compound & symmetry & case & method & average outward relaxation of the first-neighbor shell around the defect [Å] & maximum host-atom displacement Δr_max [Å] \\
\hline
ordered In0.25Ga0.25Al0.5N & Cm & neutral nitrogen antisite on the gallium site, simulation box of 32 atoms & PBEsol & 0.074 & 0.302 \\